First-principles data

Formula; System; Theory; Remark; Isotropic ¹¹B hyperfine coupling a [MHz]; Axial ¹¹B hyperfine coupling b (A∥ = a + 2b) [MHz]
hexagonal BN; silicon-beryllium pair (Si_B–Be_B), at the measured lattice, charge +1, spin 1/2, about C1 symmetry, nucleus: B with 3 N at 1.43 to 1.45 Å, 1.45 Å from the atom with the most spin; r2SCAN on HSE06 geometries; in a test radical the isotropic part was over 25% off the all-electron value; -17.6; 2.35